According to rev-vdW-DF2//r2SCAN+rVV10, the reaction HBr(g) → Br(surface) + 1/2 H2(g) on initially bare Mo(211), after adsorbing 8.3 Br per nm² (0.97 nm² cell) (remark: r2SCAN+rVV10 missed its lab check; r2SCAN+rVV10's magnetism here may be an artefact) has an average reaction energy from zero to this coverage of -2.21 eV. At the r2SCAN+rVV10 level, the reaction HF(g) → HF(surface, split or whole) on GaN(0001), with NH2 on three in four of the top Ga atoms and NH3 on the rest, after adsorbing 7.6 HF per nm² (1.05 nm² cell) (remark: not checked against measurements; the polar slab has an unscreened field) shows an average reaction energy from zero to this coverage of -1.38 eV and a ΔE$_{r}$ averaged over the coverage interval starting at 5.7 nm⁻² and ending at this coverage of -1.25 eV. According to r2SCAN+rVV10, the reaction HF(g) → F(surface) + 1/2 H2(g) on initially bare Cu(100), after adsorbing 15.8 F per nm² (1.01 nm² cell) (remark: this method missed its lab check; a rebuilt layer, which a real surface needn't reach) has an average reaction energy from zero to this coverage of -0.19 eV. At the RPBE//r2SCAN+rVV10 level, the reaction H(surface) + HI(g) → I(surface) + H2(g) on Si(110):H (one H per top Si atom) after 9.6 nm⁻² of the H is displaced by I (1.25 nm² cell) (remark: r2SCAN+rVV10 missed its lab check on metals; a rebuilt layer, which a real surface needn't reach) shows an average reaction energy from zero to this coverage of -0.03 eV and a ΔE$_{r}$ averaged over the coverage interval starting at 7.2 nm⁻² and ending at this coverage of 0.62 eV. At the RPBE//r2SCAN+rVV10 level, the reaction 1/2 O2(g) → O(surface) on gold (111) surface, bare before adsorption, with 13.7 × 10¹⁴ O atoms/cm² adsorbed (0.87 nm² cell) (remark: r2SCAN+rVV10 missed its lab check; a rebuilt layer, which a real surface needn't reach) shows an average reaction energy from zero to this coverage of 0.28 eV and a ΔE$_{r}$ averaged over the coverage interval starting at 10.3 nm⁻² and ending at this coverage of 0.54 eV. According to RPBE//r2SCAN+rVV10, the reaction 1/2 H2(g) → H(surface) on initially bare 4H-SiC(11-20), after adsorbing 14.9 H per nm² (1.07 nm² cell) (remark: r2SCAN+rVV10 missed its lab check on metals) has an average reaction energy from zero to this coverage of -1.11 eV and a ΔE$_{r}$ averaged over the coverage interval starting at 11.2 nm⁻² and ending at this coverage of -1.11 eV. At the r2SCAN+rVV10 level, the reaction F(g) → F(surface) on palladium (111) surface, bare before adsorption, with 7.6 × 10¹⁴ F atoms/cm² adsorbed (0.79 nm² cell) (remark: this method missed its lab check; a rebuilt layer, which a real surface needn't reach; its electronic state is in doubt; r2SCAN+rVV10's magnetism here may be an artefact) shows an average reaction energy from zero to this coverage of -3.24 eV. At the RPA@PBEsol//r2SCAN+rVV10 level, the reaction O(surface) + 2 HCl(g) → 2 Cl(surface) + H2O(g) on initially pristine α-quartz SiO$_{2}$(0001) siloxane surface in which 2.8 oxygen atoms per nm² have each been exchanged for 2 Cl (1.44 nm² cell) (remark: not checked against measurements; a rebuilt layer, which a real surface needn't reach) shows an average reaction energy from zero to this coverage of -0.20 eV. At the RPBE//r2SCAN+rVV10 level, the reaction 1/2 S2(g) → S(surface) on silver (111) surface, bare before adsorption, with 3.5 × 10¹⁴ S atoms/cm² adsorbed (0.86 nm² cell) (remark: r2SCAN+rVV10 missed its lab check) shows an average reaction energy from zero to this coverage of -0.72 eV and a ΔE$_{r}$ averaged over the coverage interval starting at 1.2 nm⁻² and ending at this coverage of -0.74 eV. At the r2SCAN+rVV10 level, the reaction 1/2 O2(g) → O(surface) on Ge(100)-(2×1):H (one H per dimer atom) with 18.8 O per nm² adsorbed (1.28 nm² cell) (remark: this method missed its lab check on metals; a rebuilt layer, which a real surface needn't reach) shows an average reaction energy from zero to this coverage of -2.70 eV and a ΔE$_{r}$ averaged over the coverage interval starting at 12.5 nm⁻² and ending at this coverage of -2.62 eV. At the rev-vdW-DF2//r2SCAN+rVV10 level, the reaction O(g) → O(surface) on iridium (111) surface, bare before adsorption, with 7.9 × 10¹⁴ O atoms/cm² adsorbed (0.76 nm² cell) (remark: r2SCAN+rVV10 missed its lab check) shows an average reaction energy from zero to this coverage of -4.79 eV. According to rev-vdW-DF2//r2SCAN+rVV10, the reaction OH(surface) + HBr(g) → Br(surface) + H2O(g) on β-phase Si$_{3}$N$_{4}$(0001) with 6.0 nm⁻² OH and 6.0 nm⁻² NH, with 2.0 nm⁻² OH exchanged for Br (1.50 nm² cell) (remark: not checked against measurements; the starting surface has a lower form) has an average reaction energy from zero to this coverage of 0.30 eV and a ΔE$_{r}$ averaged over the coverage interval starting at 0.7 nm⁻² and ending at this coverage of 0.27 eV. At the rev-vdW-DF2//r2SCAN+rVV10 level, the reaction O(surface) + H2S(g) → S(surface) + H2O(g) on clean amorphous Al$_{2}$O$_{3}$ surface after O-to-S exchange at 2.7 sites per nm² (1.11 nm² cell) (remark: not checked against measurements; a rebuilt layer, which a real surface needn't reach; one patch of a glass that a learned potential made) shows an average reaction energy from zero to this coverage of 0.26 eV and a ΔE$_{r}$ averaged over the coverage interval starting at 0.9 nm⁻² and ending at this coverage of 0.28 eV. At the HSE06//r2SCAN+rVV10 level, the reaction HCl(g) → HCl(surface, split or whole) on initially bare rutile GeO2(110), after adsorbing 3.7 HCl per nm² (1.07 nm² cell) (remark: not checked against measurements; sensitive to the slab's thickness) shows an average reaction energy from zero to this coverage of -1.27 eV and a ΔE$_{r}$ averaged over the coverage interval starting at 2.8 nm⁻² and ending at this coverage of -0.69 eV. At the RPBE//r2SCAN+rVV10 level, the reaction OH(surface) + HF(g) → F(surface) + H2O(g) on hydroxylated monoclinic ZrO2(001), with 7.5 bridging OH per nm², after replacing 3.7 OH per nm² by F (1.07 nm² cell) (remark: not checked against measurements) shows an average reaction energy from zero to this coverage of -0.57 eV and a ΔE$_{r}$ averaged over the coverage interval starting at 1.9 nm⁻² and ending at this coverage of -0.55 eV. At the rev-vdW-DF2//r2SCAN+rVV10 level, the reaction I(g) → I(surface) on InP(110) slab, initially bare, with I surface coverage of 5.4 atoms per square nanometre (1.47 nm² cell) (remark: r2SCAN+rVV10 missed its lab check on metals; a rebuilt layer, which a real surface needn't reach) shows an average reaction energy from zero to this coverage of -2.39 eV. According to RPBE//r2SCAN+rVV10, the reaction Cl(g) → Cl(surface) on cobalt (0001) surface, bare before adsorption, with 6.3 × 10¹⁴ Cl atoms/cm² adsorbed (0.63 nm² cell) (remark: r2SCAN+rVV10 missed its lab check) has an average reaction energy from zero to this coverage of -3.14 eV. According to RPBE//r2SCAN+rVV10, the reaction 1/2 F2(g) → F(surface) on rhodium (100) surface, bare before adsorption, with 3.5 × 10¹⁴ F atoms/cm² adsorbed (1.15 nm² cell) (remark: r2SCAN+rVV10 missed its lab check) has an average reaction energy from zero to this coverage of -2.46 eV and a ΔE$_{r}$ averaged over the coverage interval starting at 0.9 nm⁻² and ending at this coverage of -2.45 eV. At the r2SCAN+rVV10 level, the reaction O(surface) + F2(g) → 2 F(surface) + 1/2 O2(g) on (0001) face of hexagonal La$_{2}$O$_{3}$, initially bare, after each of 5.8 O per nm² is replaced by 2 F (1.20 nm² cell) (remark: not checked against measurements; a rebuilt layer, which a real surface needn't reach; the slab may be too thin) shows an average reaction energy from zero to this coverage of -6.54 eV. At the rev-vdW-DF2//r2SCAN+rVV10 level, the reaction 1/2 F2(g) → F(surface) on reconstructed C54 TiSi$_{2}$(001) slab with 5.1 F per nm² adsorbed (1.57 nm² cell) (remark: not checked against measurements; a rebuilt layer, which a real surface needn't reach) shows an average reaction energy from zero to this coverage of -4.45 eV and a ΔE$_{r}$ averaged over the coverage interval starting at 3.8 nm⁻² and ending at this coverage of -4.40 eV. At the HSE06//r2SCAN+rVV10 level, the reaction Cl(g) → Cl(surface) on GaAs(110) slab, initially bare, with Cl surface coverage of 3.0 atoms per square nanometre (1.35 nm² cell) (remark: r2SCAN+rVV10 missed its lab check on metals; a rebuilt layer, which a real surface needn't reach) shows an average reaction energy from zero to this coverage of -3.10 eV. According to rev-vdW-DF2//r2SCAN+rVV10, the reaction 1/2 I2(g) → I(surface) on initially bare Ru(10-10), after adsorbing 4.4 I per nm² (0.92 nm² cell) (remark: r2SCAN+rVV10 missed its lab check; r2SCAN+rVV10's magnetism here may be an artefact) has an average reaction energy from zero to this coverage of -2.47 eV and a ΔE$_{r}$ averaged over the coverage interval starting at 2.2 nm⁻² and ending at this coverage of -2.49 eV. According to HSE06//r2SCAN+rVV10, the reaction O(surface) + 2 HCl(g) → 2 Cl(surface) + H2O(g) on initially clean SrO-ended tetragonal SrTiO$_{3}$(001) slab in which 0.8 O nm⁻² have each been replaced by 2 Cl (1.21 nm² cell) (remark: not checked against measurements) has an average reaction energy from zero to this coverage of -3.56 eV. At the HSE06//r2SCAN+rVV10 level, the reaction 1/2 Cl2(g) → Cl(surface) on initially unpassivated, dimerized diamond (100) in the symmetric (2×1) structure, after adsorbing 15.8 chlorine atoms per nm² (1.01 nm² cell) (remark: r2SCAN+rVV10 missed its lab check on metals; a rebuilt layer, which a real surface needn't reach; r2SCAN+rVV10's magnetism here may be an artefact) shows an average reaction energy from zero to this coverage of -0.75 eV and a ΔE$_{r}$ averaged over the coverage interval starting at 11.9 nm⁻² and ending at this coverage of 0.59 eV.